crystal  space group  case  theory  change of the net moment by a vacancy [μB]
Hg2CdTe2S  Cc  neutral Hg vacancy  r2SCAN+rVV10  0.00
Tl4Au6Se5  P31m  neutral Se vacancy  r²SCAN  0.00
LiCu6Au12 intermetallic  R-3  neutral Cu vacancy  r²SCAN  0.00
Sc5NbN6  C2/m  neutral N vacancy  r²SCAN  0.00